DFT results

gaseous Nb(CF3)Cl4, name: tetrachloro(trifluoromethyl)niobium / ωB97M-V//ωB97X-D3(BJ) / Cl 3p character of the orbital vacated on vertical ionization 34 % / F 2p character of the orbital vacated on vertical ionization 24 % / C 2p character of the orbital vacated on vertical ionization 16 % / Nb 4d character of the orbital vacated on vertical ionization 14 % / C 2s character of the orbital vacated on vertical ionization 8 % / RMS radius of the vertically ionized orbital 2.1 angstrom